{"compound": "an O vacancy with added H near the interface of amorphous SiO2 on amorphous InGaZnO4 (model 2)", "system": "2.1 Å into the amorphous InGaZnO4 from interface 2", "method": "r²SCAN", "remark": "one site in one model; the passivant doesn't stay bonded at the defect; its depth differs with its charge; this method missed its lab check", "O-H bond length (charge state +3) [Å]": 1.003, "harmonic O-H stretch wavenumber (charge state +3) [cm-1]": 2958, "anharmonic O-H stretch wavenumber (charge state +3) [cm-1]": 2514, "harmonic O-D stretch wavenumber (charge state +3) [cm-1]": 2154, "anharmonic O-D stretch wavenumber (charge state +3) [cm-1]": 1927}
{"compound": "monoclinic hafnium oxide", "system": "Co_{i} center, charge 0, spin 1/2, about C1 symmetry, nucleus: O with 1 Co at 1.98 Å and 4 Hf at 2.17 to 2.32 Å, 1.98 Å from the atom with the most spin", "method": "HSE", "principal ¹⁷O hyperfine value (smallest in size) [MHz]": -11.1, "principal ¹⁷O hyperfine value (middle in size) [MHz]": -12.8, "principal ¹⁷O hyperfine value (largest in size) [MHz]": -16.6, "core-polarization part of the isotropic ¹⁷O hyperfine coupling [MHz]": -0.72}
{"compound": "fluorinated (-111)-oriented slab of monoclinic HfO2 with 18.3 × 10¹⁴ fluorine atoms per cm²", "system": "reaction HfBr2* + 2 F* → Hf vacancy + HfF2Br2(g) at a top Hf atom (originally bonded to already come out onto the surface, 6.3 Å from its site, and has 6 F), 1.31 nm² cell of a rebuilt version of the surface", "method": "rev-vdW-DF2//r2SCAN+rVV10", "remark": "not checked against measurements; the surface has many rebuilt forms, and lower ones may exist; the surface is metastable, as it has a lower form", "desorption energy of the etch product [eV]": 2.39}
{"compound": "otherwise H-terminated Si(111)", "system": "band of the rock of GeH3 bonded to Si (mixed with the motion of the slab's own bonds; 2 modes per cell) at the reacting site after the step GeH4(g) → GeH3* + H* (at two neighbouring top atoms (bare Si and bare Si)), supercell cross-section 1.2 nm²", "method": "r2SCAN+rVV10", "remark": "the product may have lower forms; less sure, as it couples to atoms that were held", "share of the named motion in the band [%]": 74}